Calculated properties

crystal; symmetry; system; theory; remark; result
HfGe2N4; P-3m1; -; r2SCAN; -; volume 12.1 Å³ per atom
chalcopyrite-type CuPN₂; -; -; r2SCAN+rVV10; -; "shear modulus 108 GPa; Young's modulus 280 GPa"
tetragonal TaVNiPt₅; #123; -; r2SCAN; -; volume 14.7 Å³ per atom
orthorhombic Ta₃WS₈; #40; -; r2SCAN+rVV10; -; volume 19.5 Å³ per atom
rhombohedral CsBaBi₂Ta₃O₁₂; #166; -; r2SCAN; -; "shear modulus 32 GPa; Young's modulus 79 GPa"
triclinic GdCu₁₈In₉Ga₈O₃₆; #1; -; r2SCAN; the magnetic order is undecided; "largest atomic moment 6.83 μB; magnetisation 0.09 T; lead of parallel spins over the best other order 0.0 meV per magnetic atom"
tetragonal Ba₃Cu₂In₂O₅Se₂; #139; (103) face; r2SCAN; -; surface energy 0.74 J/m²
monoclinic MoB₂O₆; #5; (201̄) face, on: cation; r2SCAN+U; -; adsorption energy of H2O on a metal or metalloid ion -0.72 eV